Computed values

## amorphous In-Ga-Zn oxide (In:Ga:Zn = 2:1:1), O atom (of a hydroxyl; neighbours Ga at 1.89 Å (which has 4 O), Zn at 2.04 Å (5 O); H at 1.005 Å; 1.0 Å from the defect) at interstitial H (charge +1; as a hydroxyl; nearest metals Zn at 2.3 Å, Ga at 2.4 Å, Zn at 2.9 Å, Zn at 3.0 Å and In at 3.0 Å)
LAK with a full core hole on r2SCAN geometries results
remark: such values missed their lab check; a learned potential made the glass; the structure isn't a minimum in HSE06
O K-edge XANES onset shift (same atom, with defect minus without): 1.55 eV
O K-edge absorption centroid shift relative to the same atom without the defect: 1.17 eV

## a-InGaZnO4 obtained at a quenching rate of 3 K ps⁻¹, O atom (neighbours Ga at 1.84 Å (which has 4 O), Zn at 1.94 Å (4 O), In at 2.14 Å (6 O); 3.08 Å from the defect) at an O vacancy (charge +2; the missing O was bonded to 1 Ga and 2 Zn; nearest metals Ga at 2.0 Å, Zn at 2.1 Å, Zn at 2.7 Å, Ga at 3.1 Å and Ga at 3.1 Å)
r2SCAN with a full core hole results
remark: such values missed their lab check; a learned potential made the glass; the structure isn't a minimum in HSE06; includes a lasting rearrangement of the glass
O K-edge XANES onset shift (same atom, with defect minus without): -0.38 eV
O K-edge absorption centroid shift relative to the same atom without the defect: -0.09 eV

## a-Ga2O3, O atom (of a hydroxyl; neighbours Ga at 1.96 Å (which has 4 O), Ga at 2.15 Å (6 O), Ga at 2.25 Å (5 O); H at 0.979 Å; 0.98 Å from the defect) at interstitial H (charge +1; as a hydroxyl; nearest metals Ga at 2.5 Å, Ga at 2.7 Å, Ga at 2.8 Å, Ga at 2.8 Å and Ga at 2.8 Å)
LAK with a full core hole on r2SCAN geometries results
remark: such values missed their lab check; a learned potential made the glass
O K-edge XANES onset shift (same atom, with defect minus without): 1.89 eV
O K-edge absorption centroid shift relative to the same atom without the defect: 0.85 eV

## amorphous In-Ga-Zn oxide (In:Ga:Zn = 10:1:1), O atom (of a hydroxyl; neighbours In at 2.08 Å (which has 5 O), In at 2.13 Å (6 O); H at 0.970 Å; 0.97 Å from the defect) at interstitial H (charge +1; as a hydroxyl; nearest metals In at 2.5 Å, In at 2.7 Å, Ga at 2.7 Å, In at 2.8 Å and In at 2.9 Å)
LAK with a full core hole on r2SCAN geometries results
remark: such values missed their lab check; a learned potential made the glass; includes a lasting rearrangement of the glass
O K-edge XANES onset shift (same atom, with defect minus without): 2.15 eV
O K-edge absorption centroid shift relative to the same atom without the defect: 1.05 eV

## a-In–Ga–Zn–O with cation ratio In:Ga:Zn = 1:2:1, O atom (of a hydroxyl; neighbours Zn at 1.92 Å (which has 4 O), Zn at 1.99 Å (5 O); H at 0.964 Å; 0.96 Å from the defect) at interstitial H (charge +1; as a hydroxyl; nearest metals Zn at 2.4 Å, Zn at 2.5 Å, Zn at 2.7 Å, Ga at 3.1 Å and Ga at 3.1 Å)
r2SCAN with half a core hole results
remark: such values missed their lab check; a learned potential made the glass
O K-edge XANES onset shift (same atom, with defect minus without): 1.50 eV
O K-edge absorption centroid shift relative to the same atom without the defect: 1.04 eV

## a-In–Ga–Zn–O with cation ratio In:Ga:Zn = 1:1:2, O atom (of a hydroxyl; neighbours Zn at 2.03 Å (which has 4 O), Zn at 2.07 Å (4 O), In at 2.27 Å (6 O); H at 0.988 Å; 0.99 Å from the defect) at interstitial H (charge +1; as a hydroxyl; nearest metals Zn at 2.2 Å, Zn at 2.5 Å, Zn at 2.5 Å, In at 2.7 Å and Zn at 3.1 Å)
r2SCAN with a full core hole results
remark: such values missed their lab check; a learned potential made the glass
O K-edge XANES onset shift (same atom, with defect minus without): 2.09 eV
O K-edge absorption centroid shift relative to the same atom without the defect: 0.99 eV

## amorphous In-Ga-Zn oxide (In:Ga:Zn = 1:3:2), O atom (neighbours Ga at 1.89 Å (which has 4 O), Zn at 1.97 Å (4 O), Ga at 2.01 Å (5 O), In at 2.23 Å (5 O); 3.13 Å from the defect) at an O vacancy (charge +2; the missing O was bonded to 2 In and 1 Zn; nearest metals In at 2.2 Å, In at 2.5 Å, Zn at 2.7 Å, Ga at 3.4 Å and Ga at 3.5 Å)
r2SCAN with a full core hole results
remark: such values missed their lab check; a learned potential made the glass; includes a lasting rearrangement of the glass
O K-edge XANES onset shift (same atom, with defect minus without): -0.33 eV
O K-edge absorption centroid shift relative to the same atom without the defect: -0.35 eV

## a-In–Ga–Zn–O with cation ratio In:Ga:Zn = 2:1:2, hydroxyl's O at interstitial H (charge +1)
r2SCAN with a full core hole results
remark: such values missed their lab check; a learned potential made the glass; some sites aren't minima in HSE06; some sites include a lasting rearrangement of the glass
shift in the O K-edge absorption threshold from that of the same atom with no defect, average of 14 sites: 1.72 eV
shift of the O K-edge absorption threshold with respect to the same atom in the absence of the defect, minimum across 14 sites: 1.19 eV
shift of the O K-edge absorption threshold with respect to the same atom in the absence of the defect, maximum across 14 sites: 2.42 eV
O K-edge onset shift std. dev. (1σ, 14 sites): 0.42 eV
E_onset(defect) − E_onset(defect-free) for the O K edge of the same atom, averaged over the 3 sites bound to 2 In and 1 Zn: 1.82 eV
E_onset(defect) − E_onset(defect-free) for the O K edge of the same atom, averaged over the 3 sites bound to 1 In and 1 Zn: 1.41 eV